Simulation summary

At the r2SCAN level, Co3PdAl4 (P4/mmm, No. 123) (remark: metallic, and in good metals electrons carry most of the heat) shows a Pugh's ratio B/G of 1.68, a longitudinal acoustic velocity of 6.86 km s⁻¹, a vt of 3.95 km s⁻¹, a mean sound speed of 4.39 km s⁻¹, a Debye temperature of 568 K and a minimal lattice thermal conductivity (k_min) of 1.6 W/m-K.

At the r2SCAN level, the 193Ir Mössbauer spectrum of V2IrAl (F-43m) shows a δ(Ir) relative to metallic Ir of 0.90 mm/s and a quadrupolar splitting for Ir of 0.00 mm/s.

According to r2SCAN+rVV10, ordered CsBr0.2Cl0.8 (I4/m, No. 87) has a calculated energy band gap of 5.05 eV.

At the r2SCAN level, Zr2Ti5Ni2Al (P4/mbm, No. 127) shows a spectral position of the reflectivity minimum of 410 nm and a reflectance at the dip minimum of 50 %.

According to r2SCAN, ordered Ba1.5Ca0.5TiO4 (P-3m1, No. 164) has a 5p orbital population per Ba atom (occupied states) of 5.9, an occupied Ba 5p band center relative to the valence band maximum of -10.46 eV, a 3d orbital population per Ti atom (occupied states) of 2.2, an occupied Ti 3d band center relative to the valence band maximum of -1.87 eV, a 2p orbital population per O atom (occupied states) of 5.1 and an occupied O 2p band center relative to the valence band maximum of -1.21 eV.

At the r2SCAN level, MgPdCuSn (F-43m, No. 216) shows a bulk modulus K of 109 GPa.

According to r2SCAN, CoNi4Ir2 (C2/m) has a 3d orbital population per Co atom (occupied states) of 7.6, a DOS-weighted average of E − EF over occupied Co 3d states of -2.97 eV, a 3d orbital population per Ni atom (occupied states) of 8.8, a DOS-weighted average of E − EF over occupied Ni 3d states of -2.24 eV, a 5d orbital population per Ir atom (occupied states) of 8.0 and a DOS-weighted average of E − EF over occupied Ir 5d states of -3.60 eV.

At the r2SCAN shifted to the HSE06 gap level, Cu2ZnSiTe2S2 (Fmm2, No. 42) shows a zero-frequency electronic refractive index of 2.86, a high-frequency dielectric constant of 8.16, a n(589 nm) of 3.14, an optical anisotropy Δn in the long-wavelength limit of 0.171, a birefringence Δn at 589 nm of 0.500 and a direct absorption edge (α = 1 μm⁻¹) of 1.47 eV.

According to r2SCAN+rVV10, RbNaPH (P3m1, No. 156) has a VB1–VB2 splitting of 0.00 eV.

At the r2SCAN shifted to the HSE06 gap level, NaTlW2O8 (P2/c, No. 13) shows a zero-frequency electronic refractive index of 2.16, a high-frequency dielectric constant of 4.65, a n(589 nm) of 2.23, an optical anisotropy Δn in the long-wavelength limit of 0.101, a birefringence Δn at 589 nm of 0.115 and an Abbe value of 21.

According to r2SCAN+rVV10, C7H3NO4Pb (P21/c, No. 14) has a calculated energy band gap of 2.91 eV.

At the r2SCAN+rVV10 shifted to the HSE06 gap level, LiGeSbTe3 (P3m1) shows a calculated onset energy in excess of the band gap Eg of 0.12 eV, a direct absorption edge (α = 10 μm⁻¹) of 1.28 eV, an absorption coefficient at 589 nm from direct transitions of 97 per μm and an ideal solar cell efficiency η (thickness L = 0.5 μm, direct absorption) of 29.0 %.

At the r2SCAN+rVV10 level, Ba2Pt3AuBi4 (P-4m2, No. 115) shows a width of the hyperbolic frequency range of 0.00 eV and an average interband dielectric loss factor ε″ over the 800–2500 nm band of 30.

According to r2SCAN, Ni2SiP (P21/c, No. 14) has an unscreened Drude plasma energy of 4.84 eV, a minimum unscreened ħω_p over polarizations of 4.64 eV, a lowest plasmon excitation energy of 20.75 eV, a plasmonic FOM (−Re ε/Im ε) at 633 nm of 0.01, an absorptance averaged over the solar spectrum in the opaque limit of 42 % and a daylight transmission at 10 nm thickness of 32 %.

At the r2SCAN level, CaZrIr (P4/nmm) shows an unscreened Drude plasma energy of 3.21 eV, a minimum unscreened ħω_p over polarizations of 1.96 eV, a lowest plasmon excitation energy of 12.56 eV, a plasmonic FOM (−Re ε/Im ε) at 633 nm of 0.10, an absorptance averaged over the solar spectrum in the opaque limit of 52 % and a daylight transmission at 10 nm thickness of 41 %.

At the r2SCAN+rVV10 level, C22H24O6S2 (P-1, No. 2) shows a me* at 15° from the (100) plane normal of 5.1 m₀ and an electron effective mass at 15° from the b axis of 7.7 m₀.